First-principles data

O vacancy with added H and F near the interface of SiO2 on the polar faces of 4H-SiC, 0.9 Å into the amorphous SiO<sub>2</sub> from interface 1, the Si face (0001) of 4H-SiC against SiO<sub>2</sub> | TASK (remark: one site in one model; its depth differs with its charge; the same calculation in HSE06 missed its lab check) | E(+2/0) − E<sub>V</sub> in terms of the 4H-SiC valence band edge 0.74 eV